Zr3RhNi2Ga3(10-10) surface in P-62m, 6.0 Å film by hybrid DFT (HSE06) => computed energy band gap 0.00 eV
Ti2GaC MAX phase(10-10) surface in P6_3/mmc, 10.5 Å film by DFT (r2SCAN) => N(E) within ~0.2 eV of EF 0.599 states/eV per atom
NbPd14Ag in P4/mmm, neutral antisite Nb on the Pd sublattice (site 5 of 5), 32-atom cell, from the pure elements by hybrid DFT (HSE06) (remark: doubtful: it includes the strain energy of another functional's geometry) => formation enthalpy -2.17 eV
In2Al2NP3(11-20) surface in P3m1, 5.8 Å film by DFT (r2SCAN) => γ_surf 0.85 J/m^2
Co2Pt, (001) film, about 11 Å thick, with Rh for the outermost Co by hybrid DFT (HSE06) => magnetic moment 1.33 Bohr magnetons per atom
CsRhSeS in R3m by TASK => computed energy band gap 1.37 eV
Hf5MnFe4 in P4/mmm by DFT (r2SCAN) => computed energy band gap 0.00 eV
Ti2Nb4CN5 in P1, neutral Ti monovacancy (next to 6 N), 36-atom cell by DFT (r2SCAN) => N(E) within ~0.4 eV of EF 0.387 states/eV per atom
SnSSe in P2/m, atomically thin sheet, 1 layer by HSE06+D3 => energy of cleavage 0.21 J/m^2
CdSbTe2Cl in C2/m by DFT (PBEsol) => cell volume per atom 30.3 Å3/atom
CuAl5, (110) thin film, about 9 Å thick ({111} on the underlying cubic axes), with Mg for the outermost Al by DFT (r2SCAN) => vacuum work function 3.77 eV
Al5P3Sb2(100) surface in Imm2, 6.1 Å film by r²SCAN+rVV10 => ionisation energy 5.42 eV
BaPtZn3(110) surface in Cmc2_1, 8.1 Å film by hybrid DFT (HSE06) => vacuum work function 2.40 eV
Mn5ZnGa2(100) surface in I4/mmm, 9.4 Å film by hybrid DFT (HSE06) (remark: doubtful: it includes the strain energy of another functional's geometry) => γ_surf 1.02 J/m^2
ε1-Cu3Ge in Pmmn, (100) surface, 4.2 Å film by WC => computed energy band gap 0.00 eV
Ti2WPd3Ge3 in Amm2, neutral Pd monovacancy (site 1 of 2), 36-atom cell, from the pure elements by r²SCAN+SOC (remark: doubtful: it includes the strain energy of another functional's geometry) => formation enthalpy 1.27 eV